Computed values

| Crystal | Space group | Method | Remark | Result | measured |
|---|---|---|---|---|---|
| Ga3PAs2 | Imm2 | PBEsol | - | Hill-averaged shear modulus G_H 46.34 GPa; Young's modulus E in the Hill approximation 115.1 GPa | - |
| Ti | Im-3m | SevenNet-0 (machine-learned potential) | doubtful: the cell is unstable against strain in DFT | Hill-averaged shear modulus G_H 7.10 GPa; Young's modulus E in the Hill approximation 20.77 GPa; C11 96.98 GPa; C12 91.70 GPa; C44 13.40 GPa; polycrystalline Poisson's ratio ν (Hill average) 0.463 | shear modulus 15.3 GPa (β (bcc), 1273 K, average computed from measured single-crystal constants); Ti (P63/mmc): Young's modulus 110 GPa (approximate); Ti (alpha, hcp, P63/mmc): Poisson's ratio 0.33 (commercially pure) |